Calculated properties

(010)-oriented K2BaCd2Te4 surface (C2/m, #12), film thickness 9.2 Å by PBEsol+D3(BJ) => conduction band minimum below the vacuum level 2.7 eV
MgScIr4Ga2 (P4/mmm, #123) by TM => DOS near E_F (about ±0.4 eV) 0.192 states/eV per atom
CsAg2Br3 (Cmcm, #63) by DFT-PBEsol => mean atomic volume 33 Å³/atom
(001)-oriented YNiGe2 surface (Cmcm, #63), film thickness 4.1 Å by DFT-r2SCAN => E_surf 1.2 J/m2
Pb2VO4 (I4/mmm, #139) by DFT-r2SCAN => net magnetic moment μ 0.1 μ_B/atom
Co2PdSi2 (P4/mbm, #127), Bi incorporated on the Si sublattice (Bi_{Si}), 1 in every 12 substituted by DFT-PBEsol => substitution energy 3.8 eV
Ca2VMnO7 (Cm), neutral O vacancy (site 5 of 5), 33-atom cell by DFT-PBEsol => total spin moment m_s of the cell 8 μ_B, highest spin magnetic moment among all atomic sites 2.190 μ_B
ZrCoPt2 (I4/mmm), (100) surface, 7.8 Å film by DFT-r2SCAN => E_surf 2.3 J/m2
chalcopyrite-type CuPN2, Rh incorporated on the P sublattice (Rh_{P}), 25% Rh doping by DFT-HSE06 => a-axis lattice constant 4.511 Å, unit cell dimension c 7.982 Å, mean dopant-site bond length (CN = 4) 1.922 Å, change in cell volume per atom 5.656 %
B20 NiSi (P213), Cr substituting for Si, 1 in 16 by DFT-r2SCAN => a-axis lattice constant 4.473 Å, mean dopant-site bond length (CN = 7) 2.556 Å, change in cell volume per atom 0.533 %
HfTa2Pt2S10 (P-1, #2), Cl incorporated on the S sublattice (Cl_{S}) (next to 1 Hf and 2 Ta), 1 in every 20 substituted by DFT-r2SCAN => DOS near E_F (about ±0.4 eV) 0.315 states/eV per atom
Cu8Te3SeS4 (P1, #1) by WC (remark: doubtful: it includes the strain energy of another functional's geometry) => alloy formation enthalpy from the Cmc21 parent compounds Cu2TeS and Cu2SeS 1.259 meV atom⁻¹
CdHgTe2 (Pm, #6), In incorporated on the Hg sublattice (In_{Hg}) (site 1 of 3), 1 in every 6 substituted by DFT-HSE06 (remark: doubtful) => substitution energy 0.4 eV
NaBaHgBi (F-43m, #216) by PET-MAD-S 1.6+D3(BJ) (machine-learned potential) => enthalpy of formation -0.7 eV per atom
La5In2As (I4/mcm, #140), neutral As on the In site (As_{In}), supercell size: 32 atoms, reference: pure elements by DFT-r2SCAN => defect formation energy -1.6 eV
Zr5Ge3 (P63/mcm, #193), Ta incorporated on the Zr sublattice (Ta_{Zr}) (15-fold site), 5% Ta doping by HSE03 => DOS near E_F (about ±0.4 eV) 0.459 states/eV per atom
(100)-oriented Mg2CuInS4 surface (I-42m, #121), film thickness 14.0 Å by r²SCAN+D4 (remark: doubtful: it includes the strain energy of another functional's geometry) => E_surf 1.3 J/m2
K2RuO2F4 (C2/m, #12), Cl incorporated on the O sublattice (Cl_{O}), 1 in every 8 substituted by DFT-HSE06 (remark: doubtful: differences from other cells or methods may come from unequal k-meshes, smearings or other settings) => highest spin magnetic moment among all atomic sites 1.476 μ_B
(100)-oriented WMo surface (P4/nmm, #129), film thickness 6.7 Å by r²SCAN+SOC => E_surf 3.4 J/m2
Li5CaZn5Sn (Cm, #8) by DFT-PBEsol => mean atomic volume 17 Å³/atom
MnAu5Cu6 (Immm) by DFT-HSE06 => net magnetic moment μ 0.4 μ_B/atom
Sc3O (P63/mcm, #193), neutral native Sc interstitial (Sc_{i}), periodic cell with 24 atoms by DFT-HSE06 => DOS near E_F (about ±0.4 eV) 0.603 states/eV per atom
Zn12SbAs7O24 (P1, #1) by DFT-HSE06 => calculated bandgap energy 4.9 eV
ScAuIn5 (P4/mmm, #123), Al incorporated on the In sublattice (Al_{In}) (11-fold site), 1 in every 20 substituted by DFT-PBEsol => substitution energy 0.0 eV
Na2HSI (P21/m), P substituting for S, 1 in 8 by RS-DDH (remark: doubtful: differences from other cells or methods may come from unequal k-meshes, smearings or other settings) => highest spin magnetic moment among all atomic sites 0.351 μ_B
LaCuAl3 (Fmm2, #42) by DFT-r2SCAN => incompressibility 86 GPa
TaRuB (Pmma, #51), neutral Ru vacancy (V_{Ru}) (3-fold site), periodic cell with 36 atoms by PBEsol+DMFT => maximum dynamically screened moment of a d shell in the paramagnetic state 0.125 μ_B, largest instantaneous d-shell magnetic moment 1.529 μ_B
stishovite (SiO2), (101) surface, film thickness 9.0 Å by HSEsol => conduction band minimum below the vacuum level 2.1 eV [expt.: SiO2 (phase not stated): electron affinity 0.9 eV]
MnPd5As (P4/mmm), Ge substituting for As, 1 in 4 by r²SCAN+rVV10 => DOS near E_F (about ±0.4 eV) 0.330 states/eV per atom, spin polarization P close to the Fermi level 21.86 %, total spin moment m_s of the cell 17.98 μ_B, highest spin magnetic moment among all atomic sites 4.306 μ_B
GaAl2N2P (P1), Sn substituting for Al (site 3 of 4), 1 in 8 by PBEsol+D3(BJ) (remark: doubtful: it includes the strain energy of another functional's geometry) => substitution energy 2.8 eV
ScZr5Ru4 (P4/mmm), (101) surface, 12.7 Å film by SG4 => DOS near E_F (about ±0.2 eV) 0.903 states/eV per atom
Ag6Al (I4/mmm) by DFT-r2SCAN => enthalpy of formation 0.0 eV per atom